Simulation summary

* CoRhS<sub>3</sub> [#148]: HSE06, on r²SCAN's cells pressure coefficient of the HSE06 band gap -8.3 meV per GPa, HSE06 bandgap deformation potential dE_g/dlnV 1.22 eV
* TmCuZnAs<sub>2</sub> [#156]: HSE06, on r²SCAN's cells (remark: 4f levels left out) pressure coefficient of the HSE06 band gap -29.9 meV per GPa, HSE06 bandgap deformation potential dE_g/dlnV 2.71 eV
* Cs<sub>2</sub>ErInBr<sub>6</sub> [#225]: HSE06, on r²SCAN+rVV10's cells (remark: 4f levels left out) pressure coefficient of the HSE06 band gap -286.1 meV per GPa, dE_g/d(ln V) (HSE06) 5.45 eV
* CaCuAs [#194]: HSE06, on r²SCAN's cells pressure coefficient of the HSE06 band gap 1.3 meV per GPa, HSE06 bandgap deformation potential dE_g/dlnV -0.08 eV